According to harmonic transition-state theory on r²SCAN+rVV10//rev-vdW-DF2, the reaction Mo(CH2CHCH2)Cp(CO)2* → Mo(CH2CHCH)Cp(CO)2* + H* on Mo(110) precovered with 4.6 O per nm² (1.75 nm² of surface per periodic cell) (remark: the same calculation in rev-vdW-DF2 missed its lab check on clean surfaces' barriers; any barrier to entering the layer is left out; may be too fast, as any rise to the separated fragments isn't counted) has a log10 of the reactive sticking probability at 300 °C, assuming no blocking by the layer of 0.0.
According to harmonic transition-state theory on RPBE//rev-vdW-DF2, the reaction Ru(Me-amd)2(CO)2* → Ru(Me-amd)(CO)2* + Me-amd* on Ru(10-11) (Me-amd: N,N'-dimethylacetamidinate) (remark: a lower path, on which other bonds change too, may exist) has a log10 of the reactive sticking coefficient at 300 °C of -1.4.